With r2SCAN, we obtain for hexagonal Sr<sub>6</sub>RhGa<sub>2</sub> [P-62m] a main component V<sub>zz</sub> of the EFG tensor at Rh of 3.98 ×10²¹ V/m², an asymmetry parameter η of the Rh EFG tensor of 0.00, a main component V<sub>zz</sub> of the EFG tensor at Ga of 8.89 ×10²¹ V/m², an asymmetry parameter η of the Ga EFG tensor of 0.00, a Ga NQCC (absolute value) of 36.8 MHz and a highest Ga NQR frequency of 18.4 MHz.

Calculations on Ta3Mo2Pt [P4/mmm] with r2SCAN yield a main component V<sub>zz</sub> of the EFG tensor at Mo of 3.10 ×10²¹ V/m², an asymmetry parameter η of the Mo EFG tensor of 0.00, a Mo NQCC (absolute value) of 1.65 MHz and a highest Mo NQR frequency of 0.494 MHz.

With r2SCAN, we obtain for orthorhombic V<sub>4</sub>MnRu [Cmmm] a main component V<sub>zz</sub> of the EFG tensor at Mn of -1.38 ×10²¹ V/m², an asymmetry parameter η of the Mn EFG tensor of 0.09, a Mn NQCC (absolute value) of 11.0 MHz, a highest Mn NQR frequency of 3.30 MHz, a main component V<sub>zz</sub> of the EFG tensor at Ru of -2.31 ×10²¹ V/m² and an asymmetry parameter η of the Ru EFG tensor of 0.09.

With r2SCAN, we obtain for orthorhombic KCuMnSe<sub>2</sub>S [Cmcm] a main component V<sub>zz</sub> of the EFG tensor at Se of -12.7 ×10²¹ V/m², an asymmetry parameter η of the Se EFG tensor of 0.35, a main component V<sub>zz</sub> of the EFG tensor at S of 7.86 ×10²¹ V/m², an asymmetry parameter η of the S EFG tensor of 0.74, a S NQCC (absolute value) of 13.2 MHz and a highest S NQR frequency of 7.17 MHz.

Calculations on orthorhombic Nb<sub>2</sub>Co<sub>2</sub>Ga [Immm] with r2SCAN yield a main component V<sub>zz</sub> of the EFG tensor at Nb of -2.35 ×10²¹ V/m², an asymmetry parameter η of the Nb EFG tensor of 0.61, a Nb NQCC (absolute value) of 18.2 MHz, a highest Nb NQR frequency of 2.94 MHz, a main component V<sub>zz</sub> of the EFG tensor at Co of -3.07 ×10²¹ V/m² and an asymmetry parameter η of the Co EFG tensor of 0.75.

Calculations on rhombohedral AgHg<sub>3</sub>SbO<sub>6</sub> [R-3c] with r2SCAN yield a main component V<sub>zz</sub> of the EFG tensor at Ag of -7.51 ×10²¹ V/m², an asymmetry parameter η of the Ag EFG tensor of 0.00, a main component V<sub>zz</sub> of the EFG tensor at Sb of -0.161 ×10²¹ V/m², an asymmetry parameter η of the Sb EFG tensor of 0.00, a Sb NQCC (absolute value) of 2.11 MHz and a highest Sb NQR frequency of 0.633 MHz.

With r²SCAN+rVV10, we obtain for trigonal Rb<sub>2</sub>KAs<sub>2</sub>Cl<sub>9</sub> [P321] a main component V<sub>zz</sub> of the EFG tensor at Rb of -0.27 ×10²¹ V/m², an asymmetry parameter η of the Rb EFG tensor of 0.00, a Rb NQCC (absolute value) of 0.869 MHz, a highest Rb NQR frequency of 0.435 MHz, a main component V<sub>zz</sub> of the EFG tensor at K of 0.59 ×10²¹ V/m² and an asymmetry parameter η of the K EFG tensor of 0.00.

With r2SCAN, we obtain for orthorhombic Ti<sub>3</sub>MoZn<sub>2</sub> [Cmmm] a main component V<sub>zz</sub> of the EFG tensor at Mo of -2.97 ×10²¹ V/m², an asymmetry parameter η of the Mo EFG tensor of 0.96, a Mo NQCC (absolute value) of 1.58 MHz and a highest Mo NQR frequency of 0.420 MHz.

Calculations on tetragonal Ta<sub>2</sub>NbMo<sub>5</sub> [I4/mmm] with r2SCAN yield a main component V<sub>zz</sub> of the EFG tensor at Ta of 1.71 ×10²¹ V/m², an asymmetry parameter η of the Ta EFG tensor of 0.00, a Ta NQCC (absolute value) of 131 MHz, a highest Ta NQR frequency of 28.0 MHz, a main component V<sub>zz</sub> of the EFG tensor at Nb of -1.81 ×10²¹ V/m² and an asymmetry parameter η of the Nb EFG tensor of 0.00.

With r2SCAN, we obtain for monoclinic NaTm(SO<sub>4</sub>)<sub>2</sub> [P2<sub>1</sub>/m] a main component V<sub>zz</sub> of the EFG tensor at Na of -1.45 ×10²¹ V/m², an asymmetry parameter η of the Na EFG tensor of 0.84, a Na NQCC (absolute value) of 3.64 MHz and a highest Na NQR frequency of 2.02 MHz.

With r2SCAN, we obtain for monoclinic Sc<sub>4</sub>Nb<sub>2</sub>Ge<sub>3</sub>C<sub>3</sub> [C2/c] a main component V<sub>zz</sub> of the EFG tensor at Nb of 3.13 ×10²¹ V/m², an asymmetry parameter η of the Nb EFG tensor of 0.52, a Nb NQCC (absolute value) of 24.2 MHz and a highest Nb NQR frequency of 3.94 MHz.

With r2SCAN, we obtain for cubic Ti<sub>6</sub>Ni<sub>16</sub>Si<sub>7</sub> [Fm-3m] a main component V<sub>zz</sub> of the EFG tensor at Ti of 2.47 ×10²¹ V/m², an asymmetry parameter η of the Ti EFG tensor of 0.00, a Ti NQCC (absolute value) of 14.7 MHz and a highest Ti NQR frequency of 3.16 MHz.

Calculations on NaZn(OH)3 [P42bc] with r2SCAN yield a main component V<sub>zz</sub> of the EFG tensor at Na of 0.69 ×10²¹ V/m², an asymmetry parameter η of the Na EFG tensor of 0.23, a Na NQCC (absolute value) of 1.74 MHz, a highest Na NQR frequency of 0.877 MHz, a main component V<sub>zz</sub> of the EFG tensor at Zn of -3.46 ×10²¹ V/m² and an asymmetry parameter η of the Zn EFG tensor of 0.96.

Calculations on CoNi15Zn4 [P4/mmm] with r2SCAN yield a main component V<sub>zz</sub> of the EFG tensor at Co of 3.27 ×10²¹ V/m², an asymmetry parameter η of the Co EFG tensor of 0.00, a Co NQCC (absolute value) of 33.2 MHz and a highest Co NQR frequency of 7.12 MHz.

Calculations on orthorhombic Mg<sub>7</sub>Rh<sub>2</sub>In<sub>2</sub> [Immm] with r2SCAN yield a main component V<sub>zz</sub> of the EFG tensor at Rh of -1.38 ×10²¹ V/m², an asymmetry parameter η of the Rh EFG tensor of 0.14, a main component V<sub>zz</sub> of the EFG tensor at In of -7.30 ×10²¹ V/m², an asymmetry parameter η of the In EFG tensor of 0.32, an In NQCC (absolute value) of 136 MHz and a highest In NQR frequency of 22.5 MHz.

Calculations on rhombohedral Rb<sub>3</sub>VTeSe<sub>3</sub> [R3m] with r²SCAN+rVV10 yield a main component V<sub>zz</sub> of the EFG tensor at Rb of -4.44 ×10²¹ V/m², an asymmetry parameter η of the Rb EFG tensor of 0.20, a Rb NQCC (absolute value) of 14.3 MHz, a highest Rb NQR frequency of 7.21 MHz, a main component V<sub>zz</sub> of the EFG tensor at V of 1.40 ×10²¹ V/m² and an asymmetry parameter η of the V EFG tensor of 0.00.

Calculations on rhombohedral Sc<sub>2</sub>PTe [R3m] with r2SCAN yield a main component V<sub>zz</sub> of the EFG tensor at P of 0.17 ×10²¹ V/m², an asymmetry parameter η of the P EFG tensor of 0.00, a main component V<sub>zz</sub> of the EFG tensor at Te of 5.83 ×10²¹ V/m² and an asymmetry parameter η of the Te EFG tensor of 0.00.

With r2SCAN, we obtain for orthorhombic TmAsS [Pnma] a main component V<sub>zz</sub> of the EFG tensor at As of -30.1 ×10²¹ V/m², an asymmetry parameter η of the As EFG tensor of 0.14, an As NQCC (absolute value) of 227 MHz, a highest As NQR frequency of 114 MHz, a main component V<sub>zz</sub> of the EFG tensor at S of -2.64 ×10²¹ V/m² and an asymmetry parameter η of the S EFG tensor of 0.12.

With r2SCAN, we obtain for tetragonal Ag<sub>6</sub>AlSb [P4/mmm] a main component V<sub>zz</sub> of the EFG tensor at Al of -0.45 ×10²¹ V/m², an asymmetry parameter η of the Al EFG tensor of 0.00, an Al NQCC (absolute value) of 1.61 MHz, a highest Al NQR frequency of 0.483 MHz, a main component V<sub>zz</sub> of the EFG tensor at Sb of 4.08 ×10²¹ V/m² and an asymmetry parameter η of the Sb EFG tensor of 0.00.

Calculations on Mg2Au3Zn [P4/mmm] with r2SCAN yield a main component V<sub>zz</sub> of the EFG tensor at Mg of 0.04 ×10²¹ V/m², an asymmetry parameter η of the Mg EFG tensor of 0.00, a Mg NQCC (absolute value) of 0.209 MHz, a highest Mg NQR frequency of 0.063 MHz, a main component V<sub>zz</sub> of the EFG tensor at Zn of -0.27 ×10²¹ V/m² and an asymmetry parameter η of the Zn EFG tensor of 0.00.

With r²SCAN+rVV10, we obtain for GaTe [C2/m] a main component V<sub>zz</sub> of the EFG tensor at Ga of -8.00 ×10²¹ V/m², an asymmetry parameter η of the Ga EFG tensor of 0.10, a Ga NQCC (absolute value) of 33.1 MHz, a highest Ga NQR frequency of 16.6 MHz, a main component V<sub>zz</sub> of the EFG tensor at Te of -8.61 ×10²¹ V/m² and an asymmetry parameter η of the Te EFG tensor of 0.86.

With r²SCAN+rVV10, we obtain for orthorhombic Rb<sub>2</sub>AgBi [Cmcm] a main component V<sub>zz</sub> of the EFG tensor at Bi of -23.4 ×10²¹ V/m², an asymmetry parameter η of the Bi EFG tensor of 0.89, a Bi NQCC (absolute value) of 239 MHz and a highest Bi NQR frequency of 37.2 MHz.

Calculations on monoclinic La(SeO<sub>4</sub>)F [C2/m] with r2SCAN yield a main component V<sub>zz</sub> of the EFG tensor at F of 2.12 ×10²¹ V/m² and an asymmetry parameter η of the F EFG tensor of 0.62.

With r2SCAN, we obtain for orthorhombic Tm<sub>2</sub>FeC<sub>4</sub> [Ibam] a main component V<sub>zz</sub> of the EFG tensor at Fe of -7.81 ×10²¹ V/m² and an asymmetry parameter η of the Fe EFG tensor of 0.41.

Calculations on hexagonal Ba<sub>2</sub>NiAuAs<sub>2</sub> [P-6m2] with r²SCAN+rVV10 yield a main component V<sub>zz</sub> of the EFG tensor at Ba of -6.94 ×10²¹ V/m², an asymmetry parameter η of the Ba EFG tensor of 0.00, a Ba NQCC (absolute value) of 39.6 MHz and a highest Ba NQR frequency of 19.8 MHz.

Calculations on RbLiMnSe2 [I-4m2] with r²SCAN+rVV10 yield a main component V<sub>zz</sub> of the EFG tensor at Rb of -0.63 ×10²¹ V/m², an asymmetry parameter η of the Rb EFG tensor of 0.01, a Rb NQCC (absolute value) of 2.04 MHz, a highest Rb NQR frequency of 1.02 MHz, a main component V<sub>zz</sub> of the EFG tensor at Li of 0.00 ×10²¹ V/m² and a main component V<sub>zz</sub> of the EFG tensor at Mn of 1.70 ×10²¹ V/m².

With r2SCAN, we obtain for monoclinic KCd<sub>4</sub>V<sub>3</sub>O<sub>12</sub> [Cc] a main component V<sub>zz</sub> of the EFG tensor at K of -2.02 ×10²¹ V/m², an asymmetry parameter η of the K EFG tensor of 0.80, a K NQCC (absolute value) of 2.94 MHz and a highest K NQR frequency of 1.62 MHz.

Calculations on ζ-Fe2N-type V<sub>2</sub>C with r2SCAN yield a main component V<sub>zz</sub> of the EFG tensor at V of -5.04 ×10²¹ V/m², an asymmetry parameter η of the V EFG tensor of 0.67, a V NQCC (absolute value) of 6.34 MHz, a highest V NQR frequency of 1.29 MHz, a main component V<sub>zz</sub> of the EFG tensor at C of -0.30 ×10²¹ V/m² and an asymmetry parameter η of the C EFG tensor of 0.52.

Calculations on orthorhombic Ni<sub>2</sub>BiAs [Pbcm] with r2SCAN yield a main component V<sub>zz</sub> of the EFG tensor at Bi of -20.3 ×10²¹ V/m², an asymmetry parameter η of the Bi EFG tensor of 0.63, a Bi NQCC (absolute value) of 207 MHz, a highest Bi NQR frequency of 33.4 MHz, a main component V<sub>zz</sub> of the EFG tensor at As of -2.54 ×10²¹ V/m² and an asymmetry parameter η of the As EFG tensor of 0.77.

Calculations on orthorhombic BaSrMgAg [Amm2] with r2SCAN yield a main component V<sub>zz</sub> of the EFG tensor at Ba of -1.16 ×10²¹ V/m², an asymmetry parameter η of the Ba EFG tensor of 0.25, a Ba NQCC (absolute value) of 6.61 MHz, a highest Ba NQR frequency of 3.34 MHz, a main component V<sub>zz</sub> of the EFG tensor at Sr of 2.46 ×10²¹ V/m² and an asymmetry parameter η of the Sr EFG tensor of 0.64.

With r²SCAN+U+rVV10, we obtain for triclinic CuW<sub>2</sub>Cl<sub>10</sub> [P-1] a main component V<sub>zz</sub> of the EFG tensor at Cu of -14.4 ×10²¹ V/m², an asymmetry parameter η of the Cu EFG tensor of 0.16, a Cu NQCC (absolute value) of 76.6 MHz and a highest Cu NQR frequency of 38.4 MHz.

With r2SCAN, we obtain for tetragonal MnFe<sub>4</sub>IrSi<sub>2</sub> [P-4m2] a main component V<sub>zz</sub> of the EFG tensor at Mn of 1.01 ×10²¹ V/m², an asymmetry parameter η of the Mn EFG tensor of 0.00, a Mn NQCC (absolute value) of 8.03 MHz, a highest Mn NQR frequency of 2.41 MHz, a main component V<sub>zz</sub> of the EFG tensor at Si of 0.04 ×10²¹ V/m² and an asymmetry parameter η of the Si EFG tensor of 0.93.